{"formula": "Ti₂B", "sg": "R3̄m", "xc": "PBEsol+SOC", "electronic DOS in a window of about ±0.2 eV centered on the Fermi energy [states/eV per atom]": 0.918}
{"formula": "L21 MnCo₂Si", "case": "(110) in-plane biaxial strain of +4.5%, no out-of-plane cell relaxation", "xc": "r2SCAN", "electronic DOS in a window of about ±0.2 eV centered on the Fermi energy [states/eV per atom]": 0.335, "Fermi velocity averaged over the Fermi surface [10⁵ m/s]": 5.049, "spin polarization around the Fermi energy [%]": 80.94, "maximum local spin moment [μB]": 3.291, "E_strained − E_unstrained [meV per atom]": 67.38, "avg. in-plane stress (+ = tension) [GPa]": 19.41, "measured": "unstrained MnCo2Si (L21, Fm-3m): ordered moment = 3.6 μB (for Mn)"}
{"formula": "ZrMo₃CN", "sg": "Imm2", "xc": "rev-vdW-DF2", "electronic DOS in a window of about ±0.2 eV centered on the Fermi energy [states/eV per atom]": 0.515}
{"formula": "Ga₂Al₃N₃P₂", "sg": "R3m", "xc": "WC", "electronic DOS in a window of about ±0.2 eV centered on the Fermi energy [states/eV per atom]": 0.090}
{"formula": "ZrNiZnAl", "sg": "P3̄m1", "case": "constrained to the ZrNiAuAl lattice", "xc": "r2SCAN+rVV10", "electronic DOS in a window of about ±0.2 eV centered on the Fermi energy [states/eV per atom]": 0.532}
{"formula": "BaPdGe₃", "sg": "I4mm", "xc": "SCAN", "electronic DOS in a window of about ±0.2 eV centered on the Fermi energy [states/eV per atom]": 0.368}
{"formula": "RhSn₂", "sg": "I4/mcm", "case": "(001) in-plane biaxial strain of +2%, no out-of-plane cell relaxation", "xc": "HSE06", "electronic DOS in a window of about ±0.2 eV centered on the Fermi energy [states/eV per atom]": 0.302, "E_strained − E_unstrained [meV per atom]": 14.28, "avg. in-plane stress (+ = tension) [GPa]": 5.549}
{"formula": "Au6Cu", "sg": "P4/mmm", "xc": "r2SCAN", "electronic DOS in a window of about ±0.2 eV centered on the Fermi energy [states/eV per atom]": 0.256}
{"formula": "Mn₃Co", "sg": "Pm3̄m", "case": "constrained to the Mn₃Ir lattice", "xc": "PBEsol", "electronic DOS in a window of about ±0.2 eV centered on the Fermi energy [states/eV per atom]": 1.561, "Fermi velocity averaged over the Fermi surface [10⁵ m/s]": 2.633, "spin polarization around the Fermi energy [%]": 18.51, "maximum local spin moment [μB]": 0.338}
{"formula": "VRe", "sg": "Pm-3m", "xc": "rSCAN", "electronic DOS in a window of about ±0.2 eV centered on the Fermi energy [states/eV per atom]": 0.455, "Fermi velocity averaged over the Fermi surface [10⁵ m/s]": 5.244}
{"formula": "Pt₂Ni₂CuRu₃", "sg": "Fmmm", "case": "biaxial ε_∥ = +2%, (001) plane", "xc": "r2SCAN", "electronic DOS in a window of about ±0.2 eV centered on the Fermi energy [states/eV per atom]": 1.543, "E_strained − E_unstrained [meV per atom]": 9.623, "avg. in-plane stress (+ = tension) [GPa]": 5.619}
{"formula": "PtCoSi2", "sg": "P21", "xc": "mBEEF", "electronic DOS in a window of about ±0.2 eV centered on the Fermi energy [states/eV per atom]": 0.368}